Relaxed structures from a DFT study of the gas-phase ligand exchange WBr5 + Al(CH3)3 → W(CH3)Br4 + Al(CH3)2Br

They can include metastable forms and fragments. Learned potentials proposed many of the starting structures.

A free molecule (4 Br, 1 C, 3 H and 1 W atoms, doublet), relaxed in ωB97X-D3(BJ):
9
pbc="F F F"
W 0.595 -0.491 -0.309
Br 2.18 1.056 0.713
Br 1.498 -2.253 1.034
Br -1.21 -1.983 -0.993
Br 1.303 -0.036 -2.525
C -0.9 0.734 0.48
H -1.851 0.226 0.68
H -1.032 1.392 -0.406
H -0.583 1.355 1.327

The products' complex (1 Al, 5 Br, 3 C, 9 H and 1 W atoms, doublet), relaxed in ωB97X-D3(BJ):
19
pbc="F F F"
W -0.749 -1.295 1.764
Br -0.157 -1.719 -0.755
Br -0.846 -3.666 2.092
Br -0.518 1.32 1.234
Br -2.995 -0.872 0.973
Br -0.967 -0.816 4.099
Al -0.153 0.723 -1.101
C -1.745 1.164 -2.118
H -1.88 2.257 -2.179
H -1.671 0.783 -3.151
H -2.656 0.74 -1.669
C 1.672 1.213 -1.556
H 2.417 0.839 -0.836
H 1.778 2.311 -1.595
H 1.947 0.823 -2.55
C 1.356 -0.958 1.805
H 1.811 -0.551 0.899
H 1.745 -1.977 1.981
H 1.611 -0.321 2.662

The reactants' complex (1 Al, 5 Br, 3 C, 9 H and 1 W atoms, doublet), relaxed in ωB97X-D3(BJ):
19
pbc="F F F"
W 0.001 2.978 0.75
Br -2.309 2.576 0.526
Br 0.453 1.464 -1.18
Br 0.914 4.728 -0.568
Br -0.363 4.523 2.579
Br 1.508 1.71 2.051
Al 0.031 -1.089 -0.379
C 1.891 -1.525 0.087
H 2.225 -1.122 1.058
H 1.999 -2.624 0.147
H 2.606 -1.182 -0.68
C -1.278 -0.851 1.073
H -2.263 -0.511 0.713
H -0.964 -0.177 1.888
H -1.441 -1.839 1.544
C -0.645 -1.665 -2.131
H 0.096 -1.527 -2.937
H -0.898 -2.741 -2.114
H -1.562 -1.127 -2.426
